DFT results

- thorium iron silicide ThFe2Si2 (I4/mmm), (0 0 1) slab: r²SCAN (remark: on (001), nearest to Si and Th) r2SCAN activation energy for dissociation of adsorbed NH3 0.67 eV, NH3 dissociation TS energy (r2SCAN) -0.17 eV, r2SCAN final-state (FS) energy of NH3 split into neighbouring adsorbates -1.71 eV
- HoCuP2 (P4/nmm), (112) surface: r²SCAN (remark: on (112), nearest to Ho and P) r2SCAN activation energy for dissociation of adsorbed NH3 1.21 eV, kinetic barrier to dissociative adsorption of NH3 gas with the r2SCAN meta-GGA 0.08 eV, r2SCAN final-state (FS) energy of NH3 split into neighbouring adsorbates -0.01 eV, NH3 dissociation TS energy (r2SCAN) 0.08 eV
- Th-Cu-Sn compound Th3Cu4Sn4 (Immm), (1 1 0) slab: r²SCAN (remark: on (110), nearest to Sn and Th) r2SCAN activation energy for dissociation of adsorbed NH3 0.99 eV, NH3 dissociation TS energy (r2SCAN) -0.12 eV